Simulation summary

Crystal; Space group; Theory; Superconducting temperature by anisotropic Eliashberg theory in r2SCAN [K]; lab value
Sc3AsSe2; C2/c; anisotropic Eliashberg theory in r2SCAN; 0.1; -
LaIrPdGe2; P4/nmm; anisotropic Eliashberg theory in r2SCAN; 2.7; -
Ta3Sb; Pm-3n; anisotropic Eliashberg theory in r2SCAN; 0.2; superconducting temperature = 0.72 K (A15)
HfTi4N4; C2/m; anisotropic Eliashberg theory in r2SCAN; 10.7; -
Sc2AsSe; R-3m; anisotropic Eliashberg theory in r2SCAN; 0.0; -
Pr2Cu2Ge3; Cmcm; anisotropic Eliashberg theory in r2SCAN; 0.0; -
HfZr2C2; C2/m; anisotropic Eliashberg theory in r2SCAN; 0.0; -
SrCa3Cu; P21/m; anisotropic Eliashberg theory in r2SCAN; 0.0; -
ThPtAl; P-62m; anisotropic Eliashberg theory in r2SCAN; 0.0; -
PdAu7; Fm-3m; anisotropic Eliashberg theory in r2SCAN; 0.0; -
Y3HgS; Pnma; anisotropic Eliashberg theory in r2SCAN; 0.0; -
Mg2In6Sn; P-1; anisotropic Eliashberg theory in r2SCAN; 3.7; -
Hf3Si2; P4/mbm; anisotropic Eliashberg theory in r2SCAN; 0.4; -
monoclinic Nb6C5; C2/m; anisotropic Eliashberg theory in r2SCAN; 3.7; Nb6C5 (phase not stated): superconducting temperature = 8.3 K (NbC0.83 with ordered carbon vacancies)
ZrReGe; P-62m; anisotropic Eliashberg theory in r2SCAN; 0.0; -
Lu3Os; Pnma; anisotropic Eliashberg theory in r2SCAN; 0.0; -
PdSbTe; P213; anisotropic Eliashberg theory in r2SCAN; 0.0; PdSbTe (pyrite type, Pa-3): superconducting temperature = 1.2 K